Computed values

Ti5WRu6 (Immm), (001) surface, 12.9 Å film / r²SCAN / E_surf 2.51 J/m²